First-principles data

| Compound | Space group | System | Theory | Theoretical band gap [eV] |
|---|---|---|---|---|
| Cs2InSb | Amm2, No. 38 | - | revTPSS | 0.31 |
| FrSrF3 | Pm-3m, No. 221 | - | DD-r²SCANH | 11.07 |
| TiSnTe2Se2 | C2, No. 5 | - | r²SCANh | 0.80 |
| NaLaRuH6 | F-43m | - | GW (G₀W₀@r²SCAN) | 3.63 |
| Mg2ZnO3 | Cc | - | evGW0@r²SCAN | 5.06 |
| ScPtPd2 | P4/mmm, No. 123 | - | HSEsol+SOC | 0.00 |
| ordered Sn2.5Ge1.5C | R3m, No. 160 | under 4 GPa | HSE06 hybrid DFT | 0.00 |
| CdGePSb | I2_12_12_1, No. 24 | using the CdGePAs cell parameters | r²SCAN+rVV10 | 0.56 |